Calculated properties

With r²SCAN, we obtain for the point defect Sn(i)^0 in Ba2 Mg4 Sb1 Sn3 [P-4m2, tetragonal] (40-atom cell, from the pure elements) (remark: doubtful) a ΔEf of 2.54 eV.
With WC, we obtain for the point defect Li(Cd)^0 in Cd1 Li1 Rb1 S2 [I-4m2, tetragonal] (25-atom cell, from the pure elements) (remark: doubtful: it includes the strain energy of another functional's geometry) a ΔEf of 0.30 eV.
Calculations on the point defect V(O)^0 (site 2 of 2) in Ca1 Cr2 O8 Sr1 [I-4m2, tetragonal] (36-atom cell, from the pure elements) with r²SCAN yield a ΔEf of 3.95 eV.
Calculations on a neutral N vacancy (site 5 of 6) in Ga2B5N6As [Cm] (42-atom cell, from the pure elements) with MS1 (remark: doubtful: it includes the strain energy of another functional's geometry) yield a ΔEf of 2.84 eV.
With GGA-PBEsol, we obtain for a neutral La vacancy (site 2 of 2) in La5AlSe8 [I-4] (28-atom cell, from the pure elements) (remark: doubtful) a ΔEf of 3.41 eV.
With vdW-DF, we obtain for a neutral Au vacancy in TiPtAuCu [I-4m2] (32-atom cell, from the pure elements) (remark: doubtful: it includes the strain energy of another functional's geometry) a ΔEf of 0.50 eV.
With r²SCAN, we obtain for a neutral C vacancy (next to 6 Hf) in Hf3ZrC4 [Pm-3m] (64-atom cell, from the pure elements) (remark: doubtful) a ΔEf of 1.73 eV.
With r2SCAN+rVV10, we obtain for a neutral O vacancy (next to 1 Cu and 1 Ru) in Ba3RuCu2O9 [P-3m1] (30-atom cell, from the pure elements) (remark: doubtful: the cells may be in different spin or electronic states, so their differences needn't come from the stated change) a ΔEf of 1.16 eV.
Calculations on the point defect V(O)^0 in O2 Sr1 Zn1 [P3121, trigonal] (36-atom cell, from the pure elements) with r2SCAN+D3(BJ)-ATM yield a ΔEf of 4.63 eV.
Calculations on a neutral Se vacancy (site 6 of 6) in a sheet of Hf3ZrS2Se6 (36-atom cell, from the pure elements) with MACE-MPA-0+D3(BJ) (machine-learned potential) yield a ΔEf of 2.73 eV.
Calculations on a neutral Ni vacancy (6-fold site) in LaNi3Cu [Imma] (30-atom cell, from the pure elements) with GGA-PBEsol yield a ΔEf of 1.01 eV.
With HSE, we obtain for the point defect H(i)^0 in Al6 As6 Ga1 Sb1 [R3m, rhombohedral] (42-atom cell, from the pure elements) (remark: doubtful: it includes the strain energy of another functional's geometry) a ΔEf of 2.28 eV.